DFT (r2SCAN) predicts that Sr₆SSe₃Te₂ [C2/m, no. 12] has an E_f of -2.25 eV atom⁻¹.